Simulation summary

bixbyite indium oxide (space group Ia-3), defect pair of a Mo-for-In substitution and a native O interstitial, charge 0, spin 1/2, on the In site with 6 O at a mean 2.19 Å, about C1 symmetry, nucleus: In with 6 O at 2.12 to 2.22 Å, 3.32 Å from the atom with the most spin by HSE06 (remark: the isotropic part lacks core polarization) → principal ¹¹⁵In hyperfine value (smallest in size) 115 MHz, principal ¹¹⁵In hyperfine value (middle in size) 115 MHz, principal ¹¹⁵In hyperfine value (largest in size) 120 MHz
zinc-blende InP (space group F-43m), As on In's site, charge +1, spin 1/2, about Td symmetry, nucleus: In with 4 P at 2.56 to 2.57 Å, 6.5 Å from the atom with the most spin, mean of 12 alike by HSE06 (remark: the isotropic part lacks core polarization) → principal ¹¹⁵In hyperfine value (smallest in size) 15.2 MHz, principal ¹¹⁵In hyperfine value (middle in size) 15.2 MHz, principal ¹¹⁵In hyperfine value (largest in size) 18.2 MHz